compound	symmetry	system	functional	calculated band-gap energy [eV]
PdCuZnAl	P4mm	(110) surface plane, 10.7 Å film	TASK	0.00